Computed values

MS0 predicts that a nanosheet of trigonal GeTe (P3m1) (3-layer stack) (remark: doubtful) has a conduction band minimum below the vacuum level of 4.39 eV. Experiment gives GeTe (R3m) an electron affinity of 4.2 eV (2e+20 carriers per cm³, from Al-Al2O3-GeTe junction, tunnelling).

r²SCAN+D3(BJ) predicts that the (010) face of monoclinic Ag2CdSiSeTe3 (Cm) (4.4 Å slab) has a conduction band minimum below the vacuum level of 3.34 eV.

HISS gives the (010) face of monoclinic Sr2Ag2ZrS5 (C2/m) (7.7 Å slab) a conduction band minimum below the vacuum level of 3.08 eV.

r²SCAN+rVV10 gives a nanosheet of orthorhombic GeO (Pca2_1) (2-layer stack) a conduction band minimum below the vacuum level of 2.93 eV.

PBEsol predicts that the (11-20) face of rhombohedral ZnInAsSe (R3m) (16.7 Å slab) has a conduction band minimum below the vacuum level of 4.33 eV.

mBEEF gives a nanosheet of triclinic HgTeCl (P-1) (1 monolayer) a conduction band minimum below the vacuum level of 4.31 eV.

r²SCAN+SOC gives the (100) face of orthorhombic In2AlN2As (Imm2) (5.5 Å slab) a conduction band minimum below the vacuum level of 4.50 eV.

HLE16 predicts that the (110) face of o-HfO2 (Pca2_1) (3.6 Å slab) has a conduction band minimum below the vacuum level of 3.65 eV. As measured, HfO2 (phase not stated) has an electron affinity of 2.5 eV.

HSE12 gives a nanosheet of CaTlI3 a conduction band minimum below the vacuum level of 2.29 eV.

SCAN+rVV10 predicts that the (110) surface of LiAlO2 (I41/amd) (8.2 Å film) has a conduction band minimum below the vacuum level of 1.77 eV.

rVV10 predicts that a nanosheet of tetragonal YBiO2I2 (P4mm) (2-layer stack) (remark: doubtful) has a conduction band minimum below the vacuum level of 4.75 eV.

SCAN predicts that a neutral Mo vacancy in a sheet of HfMo2O8 (33-atom cell) (remark: doubtful) has a conduction band minimum below the vacuum level of 7.15 eV.